Calculated properties

compound & symmetry & case & theory & remark & result & lab value \\
\hline
Sr2Pb & Pnma & (100) surface & DFT (r2SCAN) & - & surface energy γ 0.6 J m⁻² & - \\
cubic lutetium oxide & Ia$\bar{3}$ & ISPIN = 1 & DFT (r2SCAN) & - & calculated density 9.51 g/cc; cohesive energy 7.30 eV atom⁻¹ & Lu2O3 (cubic, Ia-3): density 9.42 g/cm³ (293 K) \\
rhombohedral Be2 Se3 Zn1 & R3m & - & r2SCAN+rVV10 & - & bulk modulus K 75 GPa & - \\
hexagonal Ba1 Ni1 O2 & P6/mmm & - & r2SCAN+U & - & calculated density 6.10 g/cc & - \\
rock-salt PbTe & Fm-3m & temperature: 600, bands: hse06, carriers: holes, doping: 19 & AMSET without the carriers' screening of phonons (r2SCAN's bands fitted to HSE06's, with spin-orbit coupling) & - & fraction of hole scattering due to polar phonons in the pure crystal at 600 K 91 %; polar optical phonon scattering rate of holes in the pure crystal at 600 K 91.4 per ps; AMSET thermopower at 600 K for 10¹⁹ cm⁻³ hole doping 283 uV/K & - \\
B2 PdCu & Pm$\bar{3}$m & - & DFT (r2SCAN) & - & intermediate-to-maximum principal plasma frequency ratio 1; solar absorptance of a flat surface 36 %; visible light transmittance of a film 10 nm thick 25 %; negative of the ratio of the real to the imaginary part of the permittivity at 633 nm 0.39; power reflection coefficient at 633 nm 62 %; polarization contrast in reflectance at 633 nm 0 points & - \\
monoclinic O8 W3 & P2$_1$ & - & r2SCAN+U & - & mean atomic volume 17 Å3/atom & - \\
tetragonal H1 Li1 Pd1 & P4/mmm & - & r2SCAN with the coupling to phonons & - & γ (r2SCAN, with SOC correction if any) 1.38 mJ/(mol K²) & - \\
Li2PtGe2 & R-3m & - & DFT (PBEsol) & - & calculated density 8.31 g/cc; energy above the convex hull of competing phases 26 meV per atom; total density of states (TDOS) at E$_F$ 0.28 per eV per atom & - \\
tetragonal Sb2 Zn1 & I4$_1$/amd & - & Boltzmann equation in r2SCAN & without scattering by electrons; metallic, and in good metals electrons carry most of the heat; the lattice part leaves out scattering by electrons, so may be too high & ratio of maximum to minimum directional lattice thermal conductivity at 300 K from the Boltzmann transport equation with the r2SCAN functional 1.61; lowest directional κ$_L$ at 300 K (r2SCAN, phonon BTE) 9.62 W/m·K; κ$_l$,avg (300 K, phonon BTE, r2SCAN) 13.56 W/m·K & - \\
rhombohedral C5 Nb2 Ti1 W2 & R$\bar{3}$m & - & DFT (r2SCAN) & - & bulk modulus K 334 GPa & - \\
Lu2GeO5 & Pnnm & - & r2SCANh & - & calculated minimum direct band gap 5.00 eV; calculated density 6.50 g/cc; energy above the convex hull of competing phases 74 meV per atom & - \\
hexagonal ordered W$_{0.25}$Mo$_{0.75}$Se$_2$ & P$\bar{6}$m2 & - & hybrid DFT (HSE06) & - & calculated minimum direct band gap 1.69 eV; calculated E$_{gap}$ with SO coupling 1.27 eV & - \\
Ni2Te3O8 & C2/c & (110) surface & DFT (r2SCAN) & - & surface energy γ 0.4 J m⁻² & - \\
NaBi2TaO6 & Pa-3 & (110) surface & DFT (r2SCAN) & - & surface energy γ 0.9 J m⁻² & - \\
rhombohedral Sb3 Te4 & R$\bar{3}$m & - & vdW-DF-cx & - & mean atomic volume 31 Å3/atom & - \\
trigonal Hf1 Mg1 O6 Te1(11$\bar{2}$0) slab & P312 & - & DFT (r2SCAN) & - & surface energy γ 1.4 J m⁻² & - \\
rhombohedral O3 Ti1 V1 & R3c & - & DFT (r2SCAN) & - & maximum on-site magnetic moment 1.76 μB; saturation magnetic polarisation J$_s$ 0.00 T; lowest energy among non-FM spin configurations, referenced to FM -116 meV per magnetic atom & - \\
orthorhombic Ba1 Cu4 Se4 Tl1(111) slab & Cmmm & - & DFT (r2SCAN) & - & work function 5.0 eV & - \\
cubic Cu3 La1 O4 & Pm$\bar{3}$n & - & r2SCAN, for the best-conducting or the mean polarisation & above a zero of ε1 at 0.64 eV that is too damped to count & ħω_p of the lowest plasmon (most conductive polarisation or polarisation average) 23.58 eV & - \\
β-yttrium fluoride & - & temperature: 300 & Boltzmann equation in r2SCAN & - & orientationally averaged κ$_{lat}$ at 300 K from r2SCAN 4.3 W/m·K; lowest directional κ$_L$ at 300 K (r2SCAN, phonon BTE) 3.10 W/m·K; ratio of maximum to minimum directional lattice thermal conductivity at 300 K from the Boltzmann transport equation with the r2SCAN functional 1.59; mean fractional phonon linewidth at T = 300 K from r²SCAN Boltzmann transport calculations 2.60 %; fraction of the phonon thermal conductivity carried by interband tunneling at 300 K (r2SCAN BTE) 13.00 % & - \\
cubic As3 Sc4 & I$\bar{4}$3d & - & DFT (r2SCAN) & - & ΔE$_f$ -1.4 eV atom⁻¹ & - \\
orthorhombic Fe1 Sc3 & Cmcm & - & DFT (r2SCAN) & - & bulk modulus K 61 GPa & - \\
orthorhombic As1 Ga1 Si1 & P2$_1$2$_1$2$_1$ & - & r2SCANh & - & magnetization M 0.0 Bohr magnetons per atom & - \\
orthorhombic Ca1 O4 V2 & Fddd & - & r2SCAN+U & - & ΔE$_f$ -2.7 eV atom⁻¹ & - \\
trigonal Li1 P2 S6 Sc1 & P$\bar{3}$1c & - & HSE06+D3 & - & calculated electronic band gap 2.9 eV & - \\
Ag3Au3Ge10P12 & R3m & - & hybrid DFT (HSE06) & - & calculated minimum direct band gap 0.92 eV & - \\
In4Ga & I4/m & - & r2SCAN+rVV10, from the Fermi surface & - & ⟨ħω_p⟩ 9.85 eV & - \\
RbTiO(NO3)3 & P21/c & - & r2SCAN+rVV10 & - & calculated density 2.60 g/cc; energy above the convex hull of competing phases 10 meV per atom; cohesive energy 4.40 eV atom⁻¹ & - \\
orthorhombic Ba2 Mn3 O10 Pb2 & Cmce & - & r2SCAN+U & - & calculated density 7.17 g/cc; energy above the convex hull of competing phases 54 meV per atom & - \\
hexagonal Ir4 Li5 Rh1 & P$\bar{6}$m2 & - & r2SCAN+rVV10 & - & ΔE$_f$ -0.2 eV atom⁻¹ & - \\
ZrSiO4 & Cmcm & - & DFT (r2SCAN) & - & ΔE$_f$ -3.3 eV atom⁻¹ & ZrSiO4 (zircon, I41/amd): formation enthalpy -2033.4 kJ/mol, or -3.5125 eV/atom (298 K) \\